Calculated properties

gas-phase dissociation Zr(vinyl)(OMe)3 → Zr(vinyl)(OMe)2 + OCH3 / B2GP-PLYP-D3(BJ)//ωB97X-D3(BJ) (remark: not checked against measurements) / ΔE_diss(0 K) 5.03 eV
the gas-phase dissociation TiCl3(OEt) → TiCl2(OEt) + Cl / B2GP-PLYP-D3(BJ)//ωB97X-D3(BJ) (remark: not checked against measurements) / ΔE_diss(0 K) 4.16 eV
gas-phase dissociation MoMeF4 → MoMeF3 + F / CCSD(T)//ωB97X-D3(BJ) (remark: not checked against measurements) / ΔE_diss(0 K) 4.11 eV
the gas-phase dissociation CH2SiMe3 → CH3Si(CH)(CH3)2 + H, parent molecule: trimethylsilylmethyl radical / CCSD(T)//ωB97X-D3(BJ) (remark: not checked against measurements) / ΔE_diss(0 K) 4.36 eV
LaCl2(NH3) + Cl channel of gas-phase LaCl3(NH3) dissociation / B2GP-PLYP-D3(BJ)//ωB97X-D3(BJ) (remark: not checked against measurements) / ΔE_diss(0 K) 5.59 eV
the gas-phase dissociation AlH2(NHtBu) → AlH(NHtBu) + H / ωB97M-V//ωB97X-D3(BJ) (remark: not checked against measurements) / ΔE_diss(0 K) 3.72 eV
gas-phase dissociation Si(tBu)Cl3 → SiCl3 + tBu / ωB97M-V//ωB97X-D3(BJ) (remark: not checked against measurements) / ΔE_diss(0 K) 3.73 eV
the gas-phase dissociation nPrNH2 → nPr + NH2, parent molecule: propylamine / PBE0-D3(BJ)//ωB97X-D3(BJ) (remark: not checked against measurements) / ΔE_diss(0 K) 3.50 eV
gas-phase dissociation Co(iPr-amd) → Co + iPr-amd, iPr-amd: N,N'-diisopropylacetamidinato / PBE0-D3(BJ)//ωB97X-D3(BJ) (remark: not checked against measurements) / ΔE_diss(0 K) 2.99 eV
gas-phase dissociation EtSH → CH2SH + CH3, parent molecule: ethanethiol / B2GP-PLYP-D3(BJ)//ωB97X-D3(BJ) (remark: not checked against measurements) / ΔE_diss(0 K) 3.45 eV
reaction Al(SiH3)Cl2(g) → AlCl2(g) + SiH3(g) / PBE0-D3(BJ)//ωB97X-D3(BJ) (remark: not checked against measurements) / ΔE_diss(0 K) 2.91 eV
NI + O channel of gas-phase NOI dissociation / PBE0-D3(BJ)//ωB97X-D3(BJ) (remark: not checked against measurements) / ΔE_diss(0 K) 5.42 eV
the gas-phase dissociation GeMe3(StBu) → GeMe3 + StBu / PBE0-D3(BJ)//ωB97X-D3(BJ) (remark: not checked against measurements) / ΔE_diss(0 K) 3.33 eV
gas-phase dissociation Mo(EtCp)(CO)2 → Mo(CO)2 + EtCp / B2GP-PLYP-D3(BJ)//ωB97X-D3(BJ) (remark: not checked against measurements; a ground state's spin is unsure) / ΔE_diss(0 K) 4.66 eV
gas-phase dissociation InMe2(dmae) → InMe2 + dmae, dmae: 2-dimethylaminoethoxo / r2SCAN-D4//ωB97X-D3(BJ) (remark: not checked against measurements) / ΔE_diss(0 K) 3.64 eV
FeF2 + O channel of gas-phase FeOF2 dissociation / PBE0-D3(BJ)//ωB97X-D3(BJ) (remark: not checked against measurements; the double hybrid and the other functionals disagree) / ΔE_diss(0 K) 2.10 eV
the gas-phase dissociation GeHI → GeI + H / B2GP-PLYP-D3(BJ)//ωB97X-D3(BJ) (remark: not checked against measurements) / ΔE_diss(0 K) 2.65 eV
the gas-phase dissociation BCl2(OPh) → BCl(OPh) + Cl / PBE0-D3(BJ)//ωB97X-D3(BJ) (remark: not checked against measurements) / ΔE_diss(0 K) 5.06 eV
SbOF + O channel of gas-phase SbO2F dissociation / ωB97M-V//ωB97X-D3(BJ) (remark: not checked against measurements) / ΔE_diss(0 K) 1.92 eV
gas-phase dissociation Ru(EtCp)Me(CO)2 → Ru(EtCp)Me(CO) + CO / B2GP-PLYP-D3(BJ)//ωB97X-D3(BJ) (remark: not checked against measurements) / ΔE_diss(0 K) 2.29 eV
the gas-phase dissociation BH2(PH3) → BH2 + PH3 / CCSD(T)//ωB97X-D3(BJ) (remark: not checked against measurements) / ΔE_diss(0 K) 1.46 eV
the gas-phase dissociation InCl(OH2) → InCl + H2O / CCSD(T)//ωB97X-D3(BJ) (remark: not checked against measurements) / ΔE_diss(0 K) 0.34 eV
gas-phase dissociation AlMe(NEtMe) → AlMe + NEtMe / B2GP-PLYP-D3(BJ)//ωB97X-D3(BJ) (remark: not checked against measurements) / ΔE_diss(0 K) 2.41 eV
PtO + O channel of gas-phase PtO2 dissociation / CCSD(T)//ωB97X-D3(BJ) (remark: not checked against measurements; some of this molecule's thresholds have a large triples correction) / ΔE_diss(0 K) 5.20 eV